Computed values

crystal; space group; theory; r2SCAN gap without SOC [eV]
HP-caesium pentaborate; -; DFT-r2SCAN; 6.76
RbNaNiP₂; Cmcm; DFT-r2SCAN; 0.79
Cs₃PbZn₂F₉; P3̄m1; DFT-r2SCAN; 4.55
sodium lanthanum titanate; R3; DFT-r2SCAN; 2.71
C₁₆H₁₈; C2/c; DFT-r2SCAN; 4.33
Sr3Ni2O5; Immm; DFT-r2SCAN; 0.00
Cs6PbF8; R-3; DFT-r2SCAN; 5.30
NaInCr₂O₈·2H₂O; C2/m; DFT-r2SCAN; 2.95